First-principles data

Within HSE06 on r²SCAN geometries, a Zn atom (bonded to 5 O; 3.52 Å from the defect) at interstitial H (charge -1; as H on metal; nearest metals Ga at 1.6 Å, Ga at 3.3 Å, Zn at 3.5 Å, Zn at 3.5 Å and Ga at 3.6 Å) in reduced-density amorphous InGaZnO$_4$ (ρ = 4.75 g cm⁻³) (remark: such values missed their lab check; a learned potential made the glass; usually not the lowest form at this charge; includes a lasting rearrangement of the glass) is found to have a quadrupole coupling C_Q of ⁶⁷Zn of 16.8 MHz.